DFT results

compound & symmetry & case & method & remark & result \\
\hline
hexagonal YZnGe & P6$_{3}$/mmc & - & r²SCAN+D3(BJ)-ATM & - & N(E) within ~0.4 eV of E$_{F}$ 0.209 states/eV per atom \\
monoclinic CaV$_{2}$O$_{6}$ & C2/m & substitutional Ge on the O site (site 3 of 3), 1 in 18 & PBEsol+SOC & - & net magnetic moment of the simulation cell (spin only) 3.999 μB; highest atom-resolved orbital moment m$_{L}$ in absolute value 0.024 μB \\
orthorhombic Sr$_{3}$Mg$_{2}$Au$_{3}$Sn & Amm2 & (110) facet, 8.2 Å film & PBEsol & - & surface energy per unit area 0.84 J m⁻² \\
monoclinic MnTiVS$_{4}$ & Cm & (010) facet, 8.1 Å film & PBEsol & doubtful & magnetization M 0.39 μB per atom \\